Simulation summary

crystal & space group & case & functional & remark & result \\
\hline
Cs2K2Mg4Sb3As & I4mm & - & HSE06 & - & volume 33.7 Å³ per atom \\
Y4Sb3Te & Pmm2 & - & PET-OMAD-S (machine-learned potential) & - & bulk modulus 61 GPa \\
scandium titanium tin nitride ScTiSnN & P-6m2 & - & r2SCAN & - & volume 15.6 Å³ per atom \\
tin rhenium selenide SnReSe4 & P2/m & - & LDA & - & net magnetic moment 0.11 μB per atom \\
intermetallic Zr2Sn & Pnma & - & LDA & - & density of states within about 0.4 eV of the Fermi level 0.901 states/eV per atom \\
K2NiF4-type La2NiO4 & - & +3% uniaxial strain along [001] & SevenNet-l3i5 (machine-learned potential) & not the ground state & energy relative to the unstrained cell 6.786 meV/atom; uniaxial stress, positive in tension 5.191 GPa \\
Bi2TeO6 & Aea2 & - & HSE06 & - & onset of strong absorption (10 per μm) 4.018 eV; reflectance at 589 nm 15.42 %; refractive index at 589 nm 2.293; extinction coefficient at 589 nm 0.000; refractive index at 193 nm 2.745; extinction coefficient at 193 nm 1.220 \\
intermetallic ScPtPd2 & P4/mmm & - & AM05 & doubtful: it includes the strain energy of another functional's geometry & formation energy -0.91 eV per atom \\
rubidium radium fluoride RbRaF6 & P-3 & - & r2SCAN & doubtful: the cells may differ in a second way, such as a distortion that only some of them made, so their differences needn't come from the stated change & density of states within about 0.4 eV of the Fermi level 1.067 states/eV per atom \\
Hf3NbCN3 & Amm2 & -1% biaxial strain in the (001) plane & r2SCAN & - & longest distance from C to its first shell of neighbours 2.235 Å; strain normal to the (001) plane 0.426 % \\
intermetallic Ca2MgCo2 & Immm & - & PBEsol & - & longitudinal speed of sound in a polycrystal 4.792 km/s; transverse speed of sound in a polycrystal 2.444 km/s; elastic Debye temperature 301.0 K \\
intermetallic TaW5Nb & Fmm2 & - & r2SCAN & - & density 17.26 g/cm³; mean distance to the nearest neighbour 2.737 Å; lattice constant a 3.194 Å; lattice constant b 4.532 Å; lattice constant c 31.71 Å; mean distance from the Nb site to its 8 nearest neighbours 2.793 Å \\
YNi3B2 & P6/mmm & - & SevenNet-0 (machine-learned potential) & - & elastic constant C44 100.5 GPa; Poisson's ratio (Hill average) 0.299; longitudinal speed of sound in a polycrystal 6.399 km/s; transverse speed of sound in a polycrystal 3.427 km/s; elastic Debye temperature 510.9 K \\
Ga4B3As7 & R3m & - & PET-OMAD-S+D3(BJ) (machine-learned potential) & without LO-TO splitting & highest zone-center phonon frequency 635 cm⁻¹ \\
intermetallic WAg & Pm-3m & at 9 GPa & r2SCAN & - & volume 15.7 Å³ per atom \\
magnesium cadmium zinc telluride Mg2Cd2ZnTe5 & Imm2 & - & vdW-DF-cx & - & computed smallest direct gap 1.307 eV \\